Relaxed structures from a DFT study of the Ga vacancy at the P core of the Lomer edge dislocation in GaP (F-43m)

They can include metastable forms and reference structures, such as a clean host or a free molecule. Learned potentials proposed many of the starting structures, and made any amorphous part.

The defect in the dipole's cell (Ga279P280, net moment 1 μB), relaxed in r2SCAN:
559
Lattice="19.1433 -19.3605 -1.9294 19.1434 19.3605 1.9258 0 0 15.4207" pbc="T T T"
Ga 19.167 -17.299 -0.002
P 17.356 -15.869 -0.001
P 21.187 -15.916 -0.005
Ga 19.66 -11.77 -0.007
Ga 23.501 -11.796 -0.012
Ga 15.901 -11.695 -0.002
Ga 12.124 -11.559 -0.005
P 21.597 -10.381 -0.012
P 25.496 -10.441 -0.017
P 10.205 -10.275 0.012
P 14.056 -10.301 0
P 17.81 -10.348 -0.004
Ga 8.293 -6.435 0.013
Ga 12.124 -6.435 0.008
Ga 15.872 -6.325 -0.001
Ga 19.602 -6.223 -0.008
Ga 23.475 -6.172 -0.018
Ga 27.399 -6.082 -0.028
Ga 31.321 -6.095 -0.019
P 10.209 -5.183 0.009
P 6.467 -5.031 0.011
P 13.951 -5.032 0.002
P 17.655 -4.851 -0.003
P 21.472 -4.82 -0.013
P 33.361 -4.766 -0.01
P 25.378 -4.722 -0.032
P 29.362 -4.61 -0.03
Ga 8.987 -1.215 0.01
Ga 11.43 -1.217 0.006
Ga 5.337 -0.791 0.004
Ga 15.085 -0.794 0
Ga 1.504 -0.716 0.001
Ga 18.925 -0.713 -0.002
Ga 35.946 -0.677 -0.006
Ga 22.796 -0.645 -0.011
Ga 32.016 -0.489 -0.008
P 27.219 -1.655 1.696
Ga 25.313 -3.216 1.825
Ga 30.96 2.425 1.773
P 18.787 -18.648 1.924
Ga 17.583 -14.514 1.923
Ga 21.4 -14.548 1.921
P 23.411 -13.196 1.916
P 19.543 -13.138 1.921
P 15.818 -13.02 1.924
Ga 10.208 -8.987 1.94
Ga 14.06 -9.004 1.929
Ga 17.824 -9.007 1.922
Ga 21.611 -8.986 1.913
Ga 25.496 -9.001 1.906
Ga 29.351 -9.01 1.908
P 8.275 -7.723 1.941
P 12.142 -7.724 1.935
P 15.933 -7.646 1.926
P 19.688 -7.595 1.918
P 23.541 -7.59 1.902
P 27.424 -7.534 1.898
Ga 10.207 -3.911 1.938
Ga 6.569 -3.725 1.941
Ga 13.85 -3.726 1.931
Ga 17.47 -3.495 1.926
Ga 21.3 -3.444 1.914
Ga 33.494 -3.368 1.92
Ga 29.355 -3.102 1.859
P 11.956 -2.451 1.937
P 8.462 -2.449 1.939
P 4.923 -2.131 1.931
P 15.499 -2.133 1.927
P 19.281 -2.067 1.921
P 23.145 -2.007 1.902
P 35.583 -2.038 1.92
P 31.604 -1.913 1.889
Ga 7.868 1.835 1.928
Ga 12.548 1.832 1.927
Ga 3.891 2.018 1.927
Ga 16.529 2.016 1.926
Ga 20.405 2.065 1.924
Ga 24.184 2.139 1.919
Ga 34.509 2.118 1.913
P 27.658 2.509 1.887
P 10.208 2.992 1.923
P 5.999 3.333 1.922
P 14.418 3.329 1.924
P 18.378 3.444 1.927
P 22.209 3.517 1.937
P 32.868 3.726 1.923
Ga 8.271 7.432 1.916
Ga 12.142 7.43 1.918
Ga 16.057 7.558 1.923
Ga 19.896 7.588 1.93
Ga 23.654 7.67 1.936
Ga 27.412 7.83 1.937
P 10.207 8.898 1.913
P 14.063 8.912 1.919
P 17.962 8.97 1.927
P 21.745 9.011 1.934
P 25.483 9.082 1.941
Ga 23.687 13.04 1.938
Ga 19.968 13.129 1.93
Ga 16.111 13.154 1.923
P 18.1 14.528 1.927
P 21.907 14.512 1.932
P 25.851 3.753 2.038
P 29.251 3.974 1.96
Ga 26.783 -0.526 3.735
P 21.187 -15.917 3.849
Ga 19.661 -11.77 3.847
Ga 23.501 -11.796 3.841
P 21.598 -10.381 3.839
P 25.496 -10.441 3.834
P 17.811 -10.348 3.85
Ga 19.601 -6.226 3.846
Ga 23.485 -6.155 3.809
Ga 27.393 -6.075 3.813
Ga 31.316 -6.093 3.823
P 21.471 -4.82 3.838
P 33.36 -4.77 3.843
P 25.391 -4.684 3.765
P 29.354 -4.598 3.787
Ga 18.944 -0.716 3.848
Ga 22.826 -0.661 3.836
Ga 35.861 -0.672 3.845
Ga 31.895 -0.582 3.825
P 24.642 0.802 3.84
P 34.032 0.784 3.847
P 30.425 1.313 3.835
P 28.182 1.404 3.838
Ga 10.206 4.464 3.849
Ga 6.158 4.721 3.849
Ga 33.027 5.049 3.841
P 8.249 5.981 3.844
P 12.163 5.979 3.846
P 31.255 6.519 3.847
Ga 14.069 10.349 3.845
P 12.142 11.816 3.835
Ga 19.17 -17.303 3.851
P 17.364 -15.872 3.852
Ga 15.902 -11.696 3.853
Ga 12.13 -11.556 3.861
P 10.212 -10.27 3.874
P 14.06 -10.297 3.857
Ga 8.294 -6.44 3.872
Ga 12.124 -6.441 3.867
Ga 15.868 -6.335 3.859
P 10.209 -5.188 3.866
P 6.468 -5.036 3.868
P 13.951 -5.037 3.859
P 17.652 -4.858 3.853
Ga 8.989 -1.204 3.864
Ga 11.424 -1.206 3.86
Ga 5.322 -0.791 3.858
Ga 15.093 -0.794 3.854
Ga 1.467 -0.715 3.855
P 7.431 0.51 3.854
P 12.984 0.507 3.854
P 3.522 0.668 3.854
P 16.891 0.667 3.853
P 20.763 0.717 3.851
Ga 14.253 4.717 3.851
Ga 18.154 4.809 3.854
Ga 21.961 4.857 3.867
Ga 25.658 5.119 3.931
Ga 29.318 5.309 3.865
P 16.144 6.159 3.851
P 20.007 6.225 3.86
P 23.712 6.366 3.875
P 27.425 6.573 3.881
Ga 17.957 10.359 3.855
Ga 21.738 10.352 3.863
Ga 25.491 10.372 3.87
P 16.032 11.748 3.851
P 23.619 11.725 3.866
P 19.874 11.76 3.858
Ga 18.286 15.9 3.858
Ga 22.097 15.868 3.861
P 20.288 17.292 3.854
P 23.542 -7.582 5.74
P 27.42 -7.535 5.742
Ga 25.245 -3.339 5.725
Ga 29.356 -3.205 5.736
P 27.168 -1.875 5.691
P 18.793 -18.649 5.78
Ga 17.586 -14.515 5.781
Ga 21.402 -14.548 5.775
P 23.412 -13.195 5.77
P 19.545 -13.137 5.775
P 15.831 -13.011 5.786
Ga 10.212 -8.995 5.811
Ga 14.051 -9.021 5.802
Ga 17.821 -9.01 5.78
Ga 21.612 -8.982 5.759
Ga 25.492 -9.001 5.756
Ga 29.349 -9.011 5.758
P 8.278 -7.73 5.801
P 12.142 -7.728 5.797
P 15.925 -7.657 5.788
P 19.686 -7.596 5.773
Ga 10.205 -3.908 5.791
Ga 6.567 -3.724 5.794
Ga 13.848 -3.725 5.785
Ga 17.469 -3.496 5.779
Ga 21.292 -3.448 5.768
Ga 33.48 -3.369 5.768
P 8.458 -2.447 5.788
P 11.956 -2.45 5.785
P 4.918 -2.132 5.786
P 15.499 -2.134 5.781
P 19.281 -2.069 5.776
P 23.145 -2.023 5.761
P 35.563 -2.035 5.776
P 31.553 -1.921 5.765
Ga 7.865 1.835 5.78
Ga 12.546 1.831 5.78
Ga 3.889 2.016 5.78
Ga 16.522 2.013 5.78
Ga 20.381 2.058 5.781
Ga 24.166 2.114 5.78
Ga 34.523 2.107 5.776
Ga 27.691 2.617 5.826
Ga 30.987 2.562 5.776
P 10.206 2.991 5.777
P 5.996 3.332 5.777
P 14.414 3.329 5.779
P 18.365 3.442 5.781
P 22.184 3.492 5.786
P 25.735 3.78 5.833
P 32.935 3.755 5.785
P 29.359 4.131 5.829
Ga 8.271 7.432 5.769
Ga 12.141 7.429 5.772
Ga 16.057 7.558 5.778
Ga 19.896 7.588 5.789
Ga 23.648 7.682 5.808
Ga 27.42 7.842 5.817
P 10.207 8.898 5.765
P 14.063 8.911 5.771
P 17.962 8.97 5.783
P 21.739 9.019 5.795
P 25.485 9.085 5.801
Ga 23.689 13.036 5.797
Ga 19.97 13.127 5.788
Ga 16.111 13.151 5.78
P 18.1 14.524 5.784
P 21.908 14.509 5.789
Ga 19.175 -17.302 7.708
P 17.37 -15.872 7.708
P 21.191 -15.916 7.704
Ga 19.662 -11.767 7.701
Ga 23.5 -11.793 7.696
Ga 15.901 -11.698 7.722
P 21.6 -10.375 7.692
P 25.495 -10.438 7.688
P 10.206 -10.286 7.74
P 14.049 -10.312 7.742
P 17.809 -10.349 7.71
Ga 8.292 -6.438 7.726
Ga 12.124 -6.438 7.723
Ga 15.867 -6.333 7.713
Ga 19.596 -6.227 7.701
Ga 23.46 -6.194 7.677
Ga 27.383 -6.11 7.676
Ga 31.322 -6.116 7.684
P 10.208 -5.186 7.718
P 6.466 -5.034 7.722
P 13.95 -5.035 7.714
P 17.65 -4.856 7.707
P 21.467 -4.825 7.695
P 25.36 -4.752 7.656
P 33.351 -4.769 7.695
P 29.354 -4.646 7.666
Ga 8.989 -1.203 7.713
Ga 11.424 -1.206 7.709
Ga 5.323 -0.791 7.712
Ga 15.093 -0.794 7.708
Ga 1.47 -0.716 7.711
Ga 18.945 -0.718 7.705
Ga 22.832 -0.671 7.697
Ga 35.872 -0.675 7.706
Ga 26.783 -0.576 7.651
Ga 31.92 -0.581 7.7
P 7.431 0.511 7.709
P 12.984 0.506 7.708
P 3.523 0.668 7.709
P 16.891 0.666 7.708
P 20.764 0.712 7.706
P 24.654 0.785 7.702
P 34.049 0.78 7.707
P 28.234 1.285 7.703
P 30.47 1.288 7.712
Ga 10.205 4.464 7.702
Ga 6.158 4.721 7.703
Ga 14.252 4.717 7.706
Ga 18.153 4.809 7.709
Ga 21.968 4.845 7.718
Ga 33.038 5.067 7.721
P 8.249 5.982 7.698
P 12.162 5.979 7.701
P 16.143 6.159 7.706
P 20.01 6.219 7.713
P 23.715 6.36 7.736
P 27.416 6.558 7.742
P 31.284 6.554 7.738
Ga 14.067 10.348 7.696
Ga 17.956 10.359 7.71
Ga 21.738 10.353 7.727
Ga 25.494 10.364 7.737
P 16.031 11.747 7.705
P 23.622 11.72 7.726
P 12.139 11.816 7.682
P 19.874 11.759 7.717
Ga 18.274 15.904 7.708
Ga 22.091 15.87 7.714
P 20.277 17.293 7.709
Ga 12.118 -11.58 7.778
Ga 25.651 5.086 7.767
Ga 29.35 5.357 7.772
P 18.801 -18.648 9.635
Ga 17.586 -14.512 9.636
Ga 21.403 -14.546 9.63
P 23.413 -13.193 9.625
P 19.546 -13.135 9.629
P 15.816 -13.024 9.647
Ga 17.822 -9.007 9.637
Ga 21.608 -8.989 9.624
Ga 25.49 -9.006 9.618
Ga 29.35 -9.015 9.618
P 15.93 -7.648 9.645
P 19.686 -7.595 9.63
P 23.536 -7.593 9.615
P 27.42 -7.543 9.613
Ga 10.204 -3.908 9.643
Ga 6.566 -3.722 9.648
Ga 13.849 -3.723 9.639
Ga 17.468 -3.495 9.633
Ga 21.29 -3.451 9.626
Ga 25.226 -3.374 9.596
Ga 33.482 -3.376 9.626
Ga 29.36 -3.228 9.599
P 8.459 -2.445 9.638
P 11.954 -2.449 9.636
P 4.919 -2.129 9.641
P 15.498 -2.132 9.636
P 19.279 -2.069 9.632
P 23.143 -2.03 9.624
P 27.155 -1.95 9.554
P 35.565 -2.037 9.634
P 31.558 -1.936 9.621
Ga 7.867 1.835 9.634
Ga 12.544 1.831 9.634
Ga 3.892 2.017 9.635
Ga 16.52 2.014 9.635
Ga 20.382 2.057 9.636
Ga 34.531 2.107 9.641
P 10.205 2.992 9.631
P 5.999 3.333 9.632
P 14.412 3.329 9.634
P 18.364 3.442 9.635
P 22.188 3.487 9.64
P 32.938 3.749 9.646
Ga 8.269 7.434 9.623
Ga 12.139 7.43 9.626
Ga 16.054 7.559 9.632
Ga 19.894 7.589 9.638
P 10.205 8.9 9.619
P 14.06 8.913 9.625
P 17.96 8.97 9.635
Ga 19.966 13.129 9.643
Ga 16.108 13.153 9.631
P 18.096 14.528 9.637
P 21.905 14.511 9.643
Ga 10.207 -8.992 9.662
Ga 14.057 -9.008 9.66
P 8.274 -7.726 9.655
P 12.14 -7.726 9.651
Ga 24.174 2.103 9.65
Ga 27.704 2.542 9.662
Ga 30.995 2.543 9.669
P 25.762 3.75 9.673
P 29.346 4.093 9.687
Ga 23.652 7.667 9.673
Ga 27.419 7.81 9.688
P 21.744 9.011 9.654
P 25.49 9.07 9.666
Ga 23.686 13.039 9.652
P 25.494 -10.441 11.549
Ga 23.466 -6.187 11.547
Ga 27.389 -6.098 11.541
Ga 31.324 -6.109 11.546
P 25.365 -4.741 11.544
P 29.362 -4.635 11.544
Ga 26.829 -0.623 11.488
P 12.142 11.809 11.547
Ga 19.18 -17.299 11.56
P 17.373 -15.869 11.56
P 21.196 -15.914 11.558
Ga 19.66 -11.769 11.559
Ga 23.5 -11.795 11.554
Ga 15.899 -11.697 11.571
Ga 12.115 -11.582 11.603
P 21.597 -10.38 11.554
P 10.203 -10.285 11.588
P 14.046 -10.313 11.584
P 17.808 -10.349 11.564
Ga 8.292 -6.434 11.578
Ga 12.123 -6.434 11.575
Ga 15.872 -6.324 11.567
Ga 19.599 -6.224 11.558
P 10.208 -5.182 11.572
P 6.467 -5.03 11.576
P 13.95 -5.031 11.568
P 17.654 -4.851 11.563
P 21.469 -4.823 11.555
P 33.359 -4.772 11.554
Ga 8.985 -1.212 11.568
Ga 11.429 -1.214 11.565
Ga 5.327 -0.791 11.568
Ga 15.092 -0.794 11.563
Ga 1.477 -0.715 11.567
Ga 18.943 -0.717 11.561
Ga 22.842 -0.66 11.557
Ga 35.88 -0.673 11.564
Ga 31.924 -0.591 11.561
P 7.436 0.511 11.564
P 12.98 0.506 11.564
P 3.529 0.67 11.564
P 16.888 0.668 11.563
P 20.761 0.713 11.561
P 24.662 0.786 11.571
P 34.059 0.777 11.564
P 28.246 1.246 11.555
P 30.476 1.263 11.585
Ga 10.204 4.466 11.557
Ga 6.159 4.723 11.558
Ga 14.248 4.718 11.56
Ga 18.146 4.811 11.561
Ga 21.953 4.857 11.56
Ga 25.668 5.031 11.632
Ga 33.023 5.042 11.597
P 8.248 5.984 11.553
P 12.16 5.981 11.556
P 16.138 6.161 11.56
P 20 6.225 11.562
P 23.732 6.33 11.592
P 27.424 6.513 11.609
P 31.214 6.464 11.628
Ga 14.069 10.345 11.554
Ga 21.74 10.346 11.582
Ga 17.957 10.358 11.564
Ga 25.49 10.368 11.587
P 16.031 11.747 11.558
P 23.619 11.723 11.579
P 19.876 11.756 11.571
Ga 18.276 15.904 11.564
Ga 22.092 15.871 11.569
P 20.279 17.294 11.565
Ga 29.289 5.191 11.715
P 18.838 -18.647 13.49
Ga 17.581 -14.514 13.49
Ga 21.4 -14.548 13.487
P 23.412 -13.196 13.482
P 19.542 -13.138 13.487
P 15.815 -13.022 13.496
Ga 10.206 -8.985 13.505
Ga 14.06 -9.002 13.498
Ga 17.823 -9.007 13.489
Ga 21.61 -8.987 13.482
Ga 25.494 -9.003 13.476
Ga 29.352 -9.012 13.476
P 8.273 -7.721 13.506
P 12.141 -7.723 13.501
P 15.933 -7.644 13.493
P 19.688 -7.595 13.486
P 23.539 -7.591 13.478
P 27.423 -7.539 13.472
Ga 10.206 -3.911 13.5
Ga 6.567 -3.723 13.504
Ga 13.852 -3.722 13.494
Ga 17.471 -3.491 13.49
Ga 21.298 -3.442 13.482
Ga 33.489 -3.367 13.481
Ga 25.268 -3.311 13.472
Ga 29.367 -3.166 13.463
P 8.463 -2.446 13.498
P 11.954 -2.449 13.496
P 4.923 -2.128 13.497
P 15.499 -2.13 13.493
P 19.281 -2.064 13.491
P 23.147 -2.015 13.487
P 35.584 -2.038 13.49
P 27.184 -1.863 13.466
P 31.6 -1.915 13.501
Ga 7.871 1.836 13.491
Ga 12.539 1.831 13.49
Ga 3.897 2.019 13.49
Ga 16.509 2.016 13.489
Ga 20.36 2.062 13.484
Ga 34.534 2.115 13.495
Ga 24.114 2.16 13.493
P 10.205 2.994 13.487
P 6.003 3.334 13.487
P 14.404 3.33 13.489
P 18.349 3.445 13.489
P 22.144 3.512 13.483
P 25.822 3.671 13.525
P 32.893 3.711 13.507
Ga 8.27 7.433 13.481
Ga 12.141 7.43 13.484
Ga 16.057 7.558 13.489
Ga 19.897 7.587 13.494
Ga 23.663 7.649 13.52
Ga 27.412 7.815 13.516
P 10.207 8.898 13.479
P 14.063 8.912 13.485
P 17.963 8.97 13.492
P 21.754 9 13.509
P 25.485 9.073 13.513
Ga 23.687 13.041 13.504
Ga 19.968 13.128 13.495
Ga 16.111 13.151 13.486
P 18.1 14.525 13.49
P 21.906 14.512 13.497
Ga 30.981 2.418 13.636
P 29.199 3.836 13.608
Ga 27.599 2.099 13.743
Ga 26.905 -0.003 15.085
P 7.442 0.51 15.42
P 12.976 0.507 15.42
P 3.544 0.671 15.42
P 16.877 0.669 15.418
P 20.734 0.722 15.413
P 24.556 0.845 15.407
P 34.155 0.767 15.414
P 30.356 1.071 15.426
Ga 10.206 4.465 15.415
Ga 6.158 4.722 15.414
Ga 14.252 4.718 15.417
Ga 18.153 4.809 15.419
Ga 21.962 4.854 15.419
Ga 25.694 5.015 15.421
Ga 33.029 5.039 15.419
Ga 29.289 5.226 15.414
P 8.249 5.982 15.41
P 12.162 5.98 15.413
P 16.143 6.159 15.417
P 20.008 6.224 15.424
P 27.419 6.533 15.445
P 31.223 6.469 15.447
Ga 14.069 10.348 15.412
Ga 17.957 10.359 15.419
Ga 21.737 10.351 15.428
Ga 25.49 10.372 15.433
P 16.032 11.748 15.415
P 23.618 11.725 15.431
P 12.142 11.814 15.407
P 19.874 11.76 15.423
Ga 18.286 15.901 15.417
Ga 22.097 15.869 15.424
P 20.288 17.294 15.421
P 23.752 6.314 15.452
